{"compound": "elementary step MoO2Br2* + H* → MoO2Br* + HBr* on hexagonal MoSi2(10-11) with Si termination", "method": "RPBE//rev-vdW-DF2", "Ea relative to separately adsorbed reactants [eV]": 1.32}
{"compound": "GaMe3 adsorbed on TiN(111), with a full layer of O in the places of the next N", "system": "coverage 1.08 × 10¹⁴ cm⁻², molecular state", "method": "vdW-DF2", "remark": "not checked against measurements; an idealized termination; at best metastable, as a reacted form is lower in r2SCAN+rVV10", "adsorption energy (negative if bound) [eV]": -0.53}
{"compound": "W", "space_group": "Im-3m", "system": "In migration by the vacancy mechanism, path: the lowest for long-range travel, on W's site, paired with a vacancy of W", "method": "PBEsol", "remark": "this method missed its lab check", "migration barrier at a hydrostatic volumetric strain of -1.5% [eV]": 2.082, "migration barrier at a hydrostatic volumetric strain of +1.5% [eV]": 2.039, "migration energy at -2% biaxial strain in the (110) plane for the most favorable orientation [eV]": 1.974, "migration energy at +2% biaxial strain in the (110) plane for the most favorable orientation [eV]": 1.979, "diffusion barrier for the most favourable orientation under uniaxial [100] loading, strain -1% [eV]": 2.047, "diffusion barrier for the most favourable orientation under uniaxial [100] loading, strain +1% [eV]": 2.041}
{"compound": "Si(100)-(2×1), with one H on each dimer atom", "system": "etch step (*Si)2(*SiH)SiH + HCl(g) → (*Si)2SiHCl + *SiH2 (HCl breaking the Si-Si dimer bond; biaxially strained by -2%), 1.14 nm² cell", "method": "HSE06-D3(BJ)//r²SCAN+rVV10", "remark": "its k-points omit Γ, so the gap may be too wide", "calculated electronic gap of the starting thin slab model, counting surface states [eV]": 2.11, "HOMO level of the slab before the etch step (E_vac = 0) [eV]": -5.29, "energy of the lowest unoccupied state of the initial slab, referenced to vacuum [eV]": -3.18, "calculated band gap of the thin slab at the transition state, including surface states [eV]": 2.04, "calculated Eg of the thin slab with adsorbed products, surface states included [eV]": 2.10}
{"compound": "gaseous SnHF", "system": "name: fluorohydridotin", "method": "ωB97M-V//ωB97X-D3(BJ)", "Sn(5p) character of the hole left by vertical ionisation [%]": 40, "H(1s) character of the hole left by vertical ionisation [%]": 27, "Sn(5s) character of the hole left by vertical ionisation [%]": 22, "F(2p) character of the hole left by vertical ionisation [%]": 8, "√⟨r²⟩ of the orbital emptied upon vertical ionization [Å]": 1.8}
{"compound": "nitrogen incorporated in place of oxygen in an amorphous In-Zn-O network (In-to-Zn ratio of 2 to 1)", "system": "oxygen site, original nearest neighbors: Zn 1.90 Å, In 2.05 Å, In 2.08 Å", "method": "r2SCAN", "remark": "a learned potential made the glass; not checked against measurements, and a related check on crystals missed; a single hole may be bound too weakly; one site in one model; includes a lasting rearrangement of the glass", "effective electron correlation energy (U) [eV]": -0.16}
{"compound": "added Sb atom in a-Al2O3", "system": "charge state q = 0, lowest-energy site per supercell, averaged over supercells", "method": "HSE06 on r²SCAN geometries", "remark": "not checked against measurements; a learned potential made the glass", "insertion energy relative to an isolated Sb atom [eV]": 1.09}
{"compound": "reaction Rh(cod)(Cp)* → Rh(cyclo[CH2CH2CHCHCH2CHCHCH])(Cp)* + H* on Rh(111) precovered with 5.1 H per nm²", "system": "1.57 nm² cell, cod: 1,5-cyclooctadiene", "method": "r²SCAN+rVV10//rev-vdW-DF2", "remark": "the same calculation in rev-vdW-DF2 missed its lab check on clean surfaces' barriers; any barrier to entering the layer is left out; the slab's lower magnetic state isn't used", "Ea,app (from the gas-phase reactant) [eV]": -1.03}
{"compound": "Al_Si in the TiN(001)/a-SiO2/TiN(001) stack with 1.7 excess O per nm²", "system": "in amorphous SiO2, 10.4 Å from the outermost electrode layer at interface 2, site with 4 O nearest neighbours, areal density 8.6×10¹³ cm⁻²", "method": "LAK", "remark": "one site in one model; a lone defect's would differ; not checked against measurements", "formation energy at the electrode's Fermi level (against fcc Al and Si) [eV]": -0.04}
{"compound": "β-Si3N4", "space_group": "P6_3/m", "system": "Rh interstitial, net magnetization 2 μB (q = +1), 1 μB (q = 0)", "method": "r2SCAN", "remark": "this method missed its lab check", "donor level (+1/0) above Ev [eV]": 2.51, "donor ionization energy (+1/0) [eV]": 2.47}
{"compound": "m-ZrO2(-111) surface hydroxylated with 4.5 bridge-bonded OH per nm²", "system": "reaction O-H* + O-Zr(NMe2)3* → (O)2Zr(NMe2)2* + HNMe2 (later ligand exchange; following O-H* + Zr(NMe2)4 → O-Zr(NMe2)3* + HNMe2; the grafted Zr is bonded to two O of the surface), A = 1.33 nm² per surface cell", "method": "rev-vdW-DF2//r²SCAN+rVV10", "remark": "r2SCAN+rVV10 missed its lab check on barriers", "activation energy barrier (Ea) [eV]": 1.09, "energy barrier of the reverse surface reaction, from adsorbed products [eV]": 0.61}
{"compound": "the gas-phase reaction WCl3(NH2)3 → WCl2(NH2)3 + Cl", "method": "ωB97M-V//PBE0-D3(BJ)", "bond-breaking enthalpy at 298 K [kJ/mol]": 210.1, "ΔGr at 298 K and 1 bar [kJ/mol]": 167, "ΔGr at 500 K and 1 bar [kJ/mol]": 138, "ΔGr at 700 K and 1 bar [kJ/mol]": 108}